| crystal | symmetry | theory | result | experimental value |
|---|---|---|---|---|
| monoclinic FeMn2KO6 | C2/m | r2SCAN+U | calculated density 3.56 g/cc; formation energy with respect to competing phases 5 meV per atom | - |
| rhombohedral Th2CBr2 | R-3m | r2SCAN+rVV10 | calculated density 8.10 g/cc; formation energy with respect to competing phases -89 meV per atom; cohesive energy of the solid 6.07 eV/atom; DOS at E_F 0.22 per eV per atom | - |
| orthorhombic AlSiP | Pmn21 | r2SCAN+rVV10 | calculated density 2.33 g/cc; formation energy with respect to competing phases 57 meV per atom; cohesive energy of the solid 4.46 eV/atom | - |
| cubic Sc2CaO4 | Fd-3m | DFT-r2SCAN | calculated density 3.46 g/cc; formation energy with respect to competing phases 25 meV per atom; cohesive energy of the solid 6.74 eV/atom | Sc2CaO4 (Pnma): density = 3.89 g/cm³ |
| cubic AuLi2 | Fm-3m | DFT-PBEsol | calculated density 6.26 g/cc; formation energy with respect to competing phases 191 meV per atom; DOS at E_F 0.53 per eV per atom | - |
| rhombohedral ZnAuCs | R-3m | DFT-r2SCAN | calculated density 6.34 g/cc; cohesive energy of the solid 2.09 eV/atom; DOS at E_F 0.34 per eV per atom | - |
| rhombohedral HfCdS3 | R-3 | DFT-r2SCAN | calculated density 5.84 g/cc; formation energy with respect to competing phases 52 meV per atom; cohesive energy of the solid 4.61 eV/atom | - |
| tetragonal Li2Na4GeSbS2 | P42/mcm | vdW-DF3-opt2 | calculated density 2.90 g/cc; formation energy with respect to competing phases 118 meV per atom; DOS at E_F 0.16 per eV per atom | - |
| orthorhombic NpLa2O4S | Amm2 | r2SCAN+U | calculated density 7.07 g/cc; formation energy with respect to competing phases 71 meV per atom | - |
| cubic BaGe2Se5 | Fd-3m | r2SCAN+rVV10 | calculated density 4.70 g/cc; formation energy with respect to competing phases 18 meV per atom; cohesive energy of the solid 3.84 eV/atom | - |
| orthorhombic TiNi5Li2O8 | Immm | DFT-r2SCAN | calculated density 5.62 g/cc; formation energy with respect to competing phases 20 meV per atom; cohesive energy of the solid 5.15 eV/atom | - |
| rhombohedral CuBiTeSe | R3m | DFT-PBEsol | calculated density 7.38 g/cc; formation energy with respect to competing phases 44 meV per atom; DOS at E_F 0.00 per eV per atom | - |
| Pd2CuZn2Al | P212121 | DFT-r2SCAN | calculated density 8.78 g/cc; formation energy with respect to competing phases 46 meV per atom; cohesive energy of the solid 3.60 eV/atom; DOS at E_F 0.25 per eV per atom | - |
| orthorhombic Hf3S | Cmcm | DFT-r2SCAN | calculated density 12.57 g/cc; formation energy with respect to competing phases 94 meV per atom; cohesive energy of the solid 6.34 eV/atom; DOS at E_F 0.56 per eV per atom | - |
| orthorhombic PtNi2Co3 | Cmmm | DFT-r2SCAN | calculated density 11.69 g/cc; formation energy with respect to competing phases 24 meV per atom; cohesive energy of the solid 4.92 eV/atom; DOS at E_F 0.64 per eV per atom | - |
| CoZn | I41/amd | DFT-r2SCAN | calculated density 8.51 g/cc; cohesive energy of the solid 3.05 eV/atom; DOS at E_F 0.767 per eV per atom | - |